{"compound": "near-interface C_O with added H in a-SiO2/a-InGaZnO4 (model 2)", "system": "depth in a-InGaZnO4 = 6.6 Å, relative to interface 1", "method": "HSE", "remark": "one site in one model; its depth differs with its charge", "M_tot (spin) for charge state +3 [Bohr magnetons]": 0.00}
{"compound": "ScAl", "space_group": "Pm-3m", "system": "free-standing wire, 0.45 nm across and running along [110],, 4 atoms per unit cell, composition Al2Sc2, T = 300 K, transport along the wire axis", "method": "RPBE on rescaled r²SCAN geometries", "remark": "not checked against measurements; functionals differ widely on its moments; gapped, so only thermal carriers conduct and the value is very unsure", "ballistic conductance [G₀]": 0.0213, "ballistic Landauer conductance per cross-sectional area G/A [×10¹⁵ S/m²]": 0.0100, "specific ballistic conductance (G/A) divided by its bulk value": 0.0258, "CRTA conductivity divided by the bulk value at identical τ": 0.0057}
{"compound": "hydroxylated (0001) face of La2O3 in the hexagonal phase with an areal density of 10.0 OH per nm²", "system": "band of the symmetric Si-C stretch of CH3 bonded to Si (one mode per cell) at the reacting site after the step O-H* + SiMe3(NMe2) → O-SiMe3* + HNMe2, 1.2 nm² supercell", "method": "GGA-PBEsol", "remark": "one of several forms of this termination; the product may have lower forms", "mean internuclear distance r of the bonds taking part in the stretch [Å]": 1.884}
{"compound": "amorphous In-Ga-Zn-O (In:Ga:Zn = 1:4:1)", "system": "Ga atom (bonded to 5 O at 1.85 to 1.97 Å), quenched structure 8, no defects", "method": "HSE06 on r²SCAN geometries", "remark": "such values missed their lab check; a learned potential made the glass", "C_Q (e²qQ/h) of ⁷¹Ga [MHz]": 20.4}
{"compound": "(100) HfF4", "system": "ligand transfer F* + HCOOH → HCOO* + HF, which hands HCOO to a top Hf atom (originally bonded to 6 F), surface unit cell of 1.52 nm²", "method": "transition-state theory on ωB97M-V//r²SCAN+rVV10", "remark": "r2SCAN+rVV10 missed its lab check on barriers; the products lie above the transition state", "base-10 logarithm of the forward rate constant in s⁻¹ at 150 °C, with the adsorbed state as the initial state": -1.5, "base-10 logarithm of the forward rate constant in s⁻¹ at 250 °C, with the adsorbed state as the initial state": 1.2, "base-10 logarithm of the forward rate constant in s⁻¹ at 350 °C, with the adsorbed state as the initial state": 3.0}
{"compound": "V(N(CH3)2)4 + SiH4 → V(N(CH3)2)3(SiH3) + HN(CH3)2 (silylation, gas phase)", "method": "r²SCAN-D4//ωB97X-D3(BJ)", "remark": "not checked against measurements", "Δ‡H at 298 K (doublet PES, referenced to separated reactants) [kJ mol⁻¹]": 123.8}
{"compound": "zinc-blende SiGe", "space_group": "F-43m", "system": "Nb on Si's site, an ordered alloy, in its lowest form at each charge", "method": "r²SCAN", "remark": "not checked against measurements", "triply degenerate eigenvalue of the elastic dipole tensor (q = -1, EF = Ev, > 0 for dilatation of the crystal) [eV]": 5.9}
{"compound": "RuCl4(a) → RuCl3(a) + Cl(a) on the Ru(0001) surface with a preadsorbed hydrogen density of 11.8 atoms/nm²", "system": "1.02 nm² surface supercell", "method": "harmonic transition-state theory on optB88-vdW//rev-vdW-DF2", "remark": "the same calculation in rev-vdW-DF2 missed its lab check on clean surfaces' barriers; may be too fast, as any rise to the separated fragments isn't counted", "log₁₀ of the forward rate constant kf (s⁻¹) at 200 °C": 10.2, "log₁₀ of the forward rate constant kf (s⁻¹) at 300 °C": 10.7, "log₁₀ of the forward rate constant kf (s⁻¹) at 400 °C": 11.1, "log10(reaction probability per collision from the gas) at 300 °C, site blocking by the layer ignored": 0.0}
{"compound": "C (carbon)", "space_group": "Fd-3m", "system": "Pt at a substitutional site, most stable geometry for each charge state", "method": "DD-r²SCAN", "triply degenerate eigenvalue of the elastic dipole tensor (q = -1, EF = Ev, > 0 for dilatation of the crystal) [eV]": 44.8}
{"compound": "monoclinic HfO2(001) with 7.6 bridging OH nm⁻²", "system": "etch step *Hf + *OH + HF(g) + HF(g) → *Hf-F + HF(g) + H2O(g) (HF turning OH into H2O, with a second HF as the proton's relay), surface unit cell of 1.06 nm²", "method": "HSE06-D3(BJ)//r²SCAN+rVV10", "remark": "not checked against measurements; a better way to the gas may need less; no saddle was found; the barrier from the intact adsorbed state is unknown", "overall activation barrier including product desorption (maximum energy increase from any state to a subsequent one) [eV]": 1.83}
{"compound": "GaAs (gallium(III) arsenide)", "system": "Cu incorporated on the Ga sublattice neighboring a Ga antisite on the As site, in the q = -2 charge state", "method": "r²SCAN", "remark": "such values missed their lab check; one k-point can split like atoms by about 0.3 eV", "average change in arsenic 3d binding energy from its perfect-crystal value for 3 atoms 2.9 Å from the defect center (initial-state approximation) [eV]": -0.73, "average change in arsenic 3d binding energy from its perfect-crystal value for 3 atoms 5.1 Å from the defect center (initial-state approximation) [eV]": -0.40}
{"compound": "a-InGaO (In:Ga = 1:1)", "system": "In atom (bonded to 4 O; to 5 O without the defect; 2.33 Å from the defect) at an O vacancy (charge 0; the missing O was bonded to 3 In and 1 Ga; nearest metals Ga at 1.6 Å, In at 2.1 Å, In at 2.3 Å, In at 2.6 Å and In at 3.2 Å)", "method": "LAK on r²SCAN geometries", "remark": "such values missed their lab check, which had only other elements; a learned potential made the glass", "¹¹⁵In C_Q [MHz]": 210}
{"compound": "PtAl", "space_group": "P213", "system": "freestanding 3.9 nm thick membrane with (100) surface orientation, made, projected on atom-centered spheres, at 300 K, transport along the better-conducting in-plane <100> axis, 32 atomic layers thick, two Al/Pt surfaces each cut 0.92 Å above the adjacent Al/Pt layer", "method": "r²SCAN", "G_surf/G_total (ballistic, surface states having over 75% of their weight within 5 Å of the surface) [%]": 32}
{"compound": "a-GaZnO (Ga:Zn = 1:1)", "system": "O atom (bonded to 1 Ga and 2 Zn at 1.81 to 2.03 Å), quenched structure 3, no defects", "method": "HSE06 on r²SCAN geometries", "remark": "such values missed their lab check; a learned potential made the glass", "oxygen-17 quadrupolar coupling C_Q [MHz]": 4.61}
{"compound": "bare Si(111), with adatoms and rest atoms (2×2)", "system": "C atom (bonded to H and 2 C, and to Si of the surface; one of 2 alike) of intact adsorbed aniline, 0.65 nm⁻² coverage", "method": "HSE06 ΔSCF on r²SCAN+rVV10 geometries", "remark": "the real surface's full reconstruction is left out", "binding energy Eb of the carbon 1s level with respect to the vacuum level of the surface without adsorbates (calibrated to one measured line) [eV]": 289.10}
{"compound": "reactant complex of the gas-phase abstraction W((CH3)3CN)2(N(CH3)2)2 + OH → W(CH3C(CH2)(CH3)N)((CH3)3CN)(N(CH3)2)2 + H2O", "system": "total electron spin 1/2", "method": "PBE0-D3(BJ)//ωB97X-D3(BJ)", "remark": "not checked against measurements", "298 K enthalpy referenced to the isolated reactants [kJ mol⁻¹]": -159.8}
{"compound": "one Al atom adsorbed on the Au(111) slab with an applied equibiaxial tensile strain of 3%", "method": "r²SCAN+rVV10", "remark": "this method missed its lab check on metal adatoms; the adatom is metastable, as it's lower once it enters or rearranges the surface", "ΔE_ads from the free atom (negative = exothermic) [eV]": -3.909}
{"compound": "N on Si's site near the interface of pseudomorphic Si0.75Ge0.25 on Si(001)", "system": "0.3 Å deep in Si0.75Ge0.25 from interface 1, site coordinated by 1 Ge and 3 Si", "method": "HISS", "remark": "one site in one model; the same calculation in HSE06 missed its lab check", "+1/0 CTL relative to the Si0.75Ge0.25 VBM [eV]": 0.12, "0/-1 CTL relative to the Si0.75Ge0.25 VBM [eV]": 0.84}
{"compound": "COOH adsorbed on the (111) face of rhodium with an existing adlayer of 1.9 EtCp/nm²", "system": "1.57 nm² surface supercell", "method": "optB88-vdW//rev-vdW-DF2", "remark": "the same calculation in rev-vdW-DF2 missed its lab check on clean surfaces; the clean surface's cell may differ in width", "E_ads − E_ads(clean surface), positive if weaker [eV]": -0.07}
{"compound": "amorphous In-Ga-Zn oxide (In:Ga:Zn = 2:1:3)", "system": "O atom (bonded to 1 In, 1 Ga and 2 Zn; 3.69 Å from the defect) at interstitial H (charge -1; as H on metal; nearest metals Zn at 1.6 Å, In at 1.9 Å, Zn at 2.4 Å, Zn at 2.5 Å and Ga at 2.9 Å)", "method": "r²SCAN", "remark": "such values missed their lab check; a learned potential made the glass; usually not the lowest form at this charge; the sign means little, as η is near 1", "oxygen-17 quadrupolar coupling C_Q [MHz]": -3.16, "electric field gradient asymmetry parameter": 0.96}
{"compound": "formation of CH* and OH* from CHOH* on iridium (111) precovered with CH3C at an areal density of 5.8 × 10¹⁴ cm⁻²", "system": "1.03 nm² surface supercell", "method": "harmonic transition-state theory on RPBE//rev-vdW-DF2", "log₁₀ of the forward rate constant kf (s⁻¹) at 200 °C": 5.6, "log₁₀ of the forward rate constant kf (s⁻¹) at 300 °C": 6.9, "log₁₀ of the forward rate constant kf (s⁻¹) at 400 °C": 7.8, "log10 of the reverse rate constant in s⁻¹ at 300 °C, per site at unit coverages": 5.8}
{"compound": "ordered Ga0.5Al0.5Sb", "space_group": "P-4m2", "system": "Mo incorporated on the Al sublattice, alloy with ordered site occupancies", "method": "r²SCAN+rVV10 with HSE06 band edges", "remark": "such peaks were too low in GaN", "emission peak energy for radiative hole capture in charge state 0 [eV]": 0.50}
{"compound": "Zn+Hf co-substituted rocksalt Al0.67Sc0.33N (cation-site fractions: 8.33% Zn, 8.33% Hf)", "system": "σ = 0, single SQS configuration, Al24Sc16Hf4Zn4N48", "method": "r²SCAN+rVV10", "CN_eff(Al)": 5.8, "mean bond distance of Al to its bonded neighbours [Å]": 2.082, "CN_eff(Sc)": 5.8, "mean bond distance of Sc to its bonded neighbours [Å]": 2.178, "CN_eff(Zn)": 5.7, "mean bond distance of Zn to its bonded neighbours [Å]": 2.199}
{"compound": "adsorbate-free Y2O3(111) in the bixbyite structure", "system": "surface Y atom (bonded to 5 O, and to Cl of the adsorbate; 1.3 Å below the adsorbate-free surface's top heavy atom; one of 2 alike) beside intact adsorbed MoO2Cl2, 0.52 nm⁻² coverage", "method": "r²SCAN ΔSCF on r²SCAN+rVV10 geometries", "remark": "its lab check passed, but had no case like this; partly dissociated, with a bond stretched by over 18%; at best metastable, as a reacted form is lower; less sure for a transition metal in a compound", "Y 3d5/2 binding energy shift relative to the substrate peak [eV]": 0.27, "Y 3d5/2 BE shift from the substrate line (initial-state part only) [eV]": 0.28, "Y 3d5/2 XPS shift due to final-state effects, measured from the substrate's own peak [eV]": -0.01}